Simulation summary

compound  case  method  remark  harmonic wavenumber (intensity-weighted mean) [cm-1]
a-InGaZnO4 with 6.9 surface OH sites per nm²  band of the rock of CH3 bonded to Al (the higher in wavenumber of 2 such; 2 modes per cell) at the reacting site before the step O-H* + O-AlMe2* → (O)2AlMe* + CH4 (earlier: AlMe3 monomer binds at O-H and loses Me as CH4), 1.2 nm² surface cell  rev-vdW-DF2  such values missed their lab check in r2SCAN+rVV10; one small patch, and a learned potential made the glass  686